Calculated properties

Stillinger-Weber (force field) run on ordered ZnS0.5Te0.5 in #156 finished: lowest optical phonon frequency at Γ (imaginary shown as negative) = 49.25 cm^-1
GGA-PBEsol run on Ti3Ir2NiGa2Al in #38 finished: elastic-constant Debye temperature TD = 422.0 K
HSE run on ordered Ba0.5Sr0.5ZnSi0.75Ge0.25 in #107 finished: calculated energy band gap = 0.00 eV
r²SCAN run on Zr2Co2FeNi in #12, constrained to the Zr2Co2NiPd lattice finished: average distance from each atom to its closest neighbor = 2.600 Å, average distance from the Fe site to its 6 nearest neighbors = 2.508 Å
TASK run on Na4ZnAs2 in #166 finished: direction-averaged hole mass mh (harmonic mean) = 0.994 mₑ
HISS run on Pt4Cu in #87 finished: mean density of states in a window of roughly ±0.2 eV centred on EF = 0.505 states/eV per atom, Hill shear modulus = 72.57 GPa, VRH-averaged elastic modulus E = 198.2 GPa, C11 = 313.3 GPa, C12 = 186.2 GPa, C13 = 224.7 GPa
r²SCAN run on Sc2TiN3 in #139 finished: atomic volume = 10.7 Å³/atom
HSE run on Pd3Cu in Pm-3m finished: calculated energy band gap = 0.00 eV
HSE run on Y2CuPt in Fm-3m finished: mean density of states in a window of roughly ±0.2 eV centred on EF = 0.512 states/eV per atom, mean carrier speed at the Fermi energy = 6.599 10⁵ m/s
r²SCAN run on hexagonal Co2Ge (remark: doubtful: a missing or small moment may come from starting with too little spin, or none) finished: formation enthalpy = 0.11 eV/atom
PET-OMat-S (machine-learned potential) run on MoFe5 in #12 finished: formation enthalpy = 0.03 eV/atom
HSE run on Sc2AlN in #194 finished: calculated energy band gap = 0.00 eV
DFT-LDA run on AlTi in #67 finished: calculated energy band gap = 0.00 eV; vs experimental value: AlTi (phase not stated): band gap 0 eV (metallic, no gap)
GGA-PBEsol run on AuTaO3 in R-3c, on the lattice of AgTaO3 (remark: without LO-TO splitting) finished: highest phonon wavenumber at q = 0 (without LO–TO splitting) = 864 cm^-1
WC run on W2N in #194, (0001) in-plane biaxial strain of +1.6% finished: mean density of states in a window of roughly ±0.2 eV centred on EF = 0.698 states/eV per atom, strain-induced change in total energy = 13.97 meV per atom, mean in-plane normal stress in the tension-positive convention = 11.14 GPa
r²SCAN run on Gd3Sc3TeO12 in R3 finished: CBM effective mass = 1.06 mₑ